Computed values

Rh4YLi (F-43m) was studied in isotropic Eliashberg theory in r2SCAN, where its superconducting temperature by isotropic Eliashberg theory in r2SCAN equals 17.0 K.

Within isotropic Eliashberg theory in r2SCAN, HfZrTc2 (Fm-3m) is found to have a superconducting temperature by isotropic Eliashberg theory in r2SCAN of 0.3 K.

LaAgBi2 (P4/nmm) was studied in isotropic Eliashberg theory in r2SCAN, where its superconducting temperature by isotropic Eliashberg theory in r2SCAN equals 0.2 K.

Measurements on PdH (Fm-3m) find a superconducting temperature of 9 K (approximate, H/Pd about 1). zinc-blende palladium monohydride was studied in isotropic Eliashberg theory in r2SCAN, where its superconducting temperature by isotropic Eliashberg theory in r2SCAN equals 0.2 K.

Within isotropic Eliashberg theory in r2SCAN, InRhRuTi (R-3m) is found to have a superconducting temperature by isotropic Eliashberg theory in r2SCAN of 0.0 K.

Within isotropic Eliashberg theory in r2SCAN, BeScSi2 (I4/mmm) is found to have a superconducting temperature by isotropic Eliashberg theory in r2SCAN of 1.4 K.

BeYCl (P-3m1) was studied in isotropic Eliashberg theory in r2SCAN, where its superconducting temperature by isotropic Eliashberg theory in r2SCAN equals 2.3 K.